First-principles data

silver hafnium fluoride Ag2HfF6 (P4_2/mnm, #136)
functional: r²SCAN with spin–orbit coupling
bandgap (r2SCAN, SOC included): 2.66 eV

thorium titanium oxide ThTiO4 (I4_1/amd, #141)
functional: r²SCAN shifted to the HSE06 gap
photon energy hν at the 1 per micron onset of direct absorption: 5.86 eV
calculated absorption onset energy minus bandgap: 0.36 eV
photon energy hν at the 10 per micron onset of direct absorption: 6.14 eV
coefficient of direct absorption for 589 nm light: 0.00 per μm
ideal PCE at 0.5 μm absorber thickness (direct transitions only): 0.0 %